Calculations on ScGeSi (space group Cmcm, no. 63) (spin-orbit: if heavy) with DFT-r2SCAN yield a line resistivity at 8 nm linewidth and 300 K (square cross-section, r2SCAN with any spin-orbit coupling correction) of 26.8 μΩ cm. With DFT-HSE06, we obtain for Cu2GeO3 (space group Ama2) a magnetic moment per atom of 0.0 μB per atom. With r2SCAN+rVV10, we obtain for InGe2O6(10-11) (space group P-31m, no. 162) (remark: may be polar) a surface energy σ of 0.9 J/m^2. With DFT-r2SCAN, we obtain for BePtMn (space group I4mm, no. 107) an enthalpy of formation of -0.5 eV atom⁻¹.